[r²SCAN+rVV10] amorphous LaAlO3, reaction La-O + H2 → La-H + H-O of one molecule with one La-O bond, at one 2.22 Å bond picked for a low product, with the attacked La bonded to 6 O, and the leaving O to 3 La at angles of 118° and 127° to the bond, in the product (remark: a learned potential made the glass; the attacked bond doesn't fully break): Bader charge of the attacked La = 2.18 e, Bader charge of the leaving O = -1.36 e, Bader charge of the molecule's attacking H = -0.65 e, Bader charge of the transferred H = 0.62 e
[r²SCAN+rVV10] amorphous La2Si2O7 network, reaction La-O + HBr → La-Br + H-O of one molecule with one La-O bond, at a 2.46 Å La–O bond taken as representative, attacked La coordinated to 6 O, leaving O to 1 Si and 2 La at angles of 120° and 132° to the bond, FS (remark: a learned potential made the glass; other bonds change too; the molecule falls apart with no barrier): Bader charge of the attacked La = 2.20 e, Bader charge of the leaving O = -1.49 e, Bader charge of the molecule's Br = -0.67 e, Bader charge of the transferred H = 0.65 e